Computed values

CuO2Sc in P-6m2 was studied in LDA, where its E_f equals -2.30 eV/atom.
Au3NaS2 in C2/m was studied in r2SCAN, where its E_f equals -0.31 eV/atom.
GeHfO4 in P21/m was studied in PBE (remark: doubtful: it includes the strain energy of another functional's geometry), where its E_f equals -2.47 eV/atom.
AlGa2In2N5 in C2221 was studied in PBE+D3 (remark: doubtful: it includes the strain energy of another functional's geometry), where its E_f equals -0.57 eV/atom.
Ni3AuInBi in P3m1 was studied in LAK (remark: doubtful: it includes the strain energy of another functional's geometry), where its E_f equals 0.26 eV/atom.
Within SevenNet-l3i5 (machine-learned potential), Sn2SiGe3 in P3m1 is found to have an E_f of 0.07 eV/atom.
Bi2NaSb2Sc in Amm2 was studied in PBE, where its E_f equals -0.31 eV/atom.
HfS2Se6Sn3 in P3m1 was studied in LDA (remark: doubtful: it includes the strain energy of another functional's geometry), where its E_f equals -0.64 eV/atom.